First-principles data

Σ9 (221)[1-10] symmetric tilt grain boundary in fcc Cu, uniaxial tensile strain along the GB normal, no Poisson contraction, 0 K, 40-site bicrystal, narrowest width 2.5 Å, GB separation 12 Å, cutoff energy 450 eV; RPBE (remark: not checked against measurements); last normal stress before it first gives way 9.9 GPa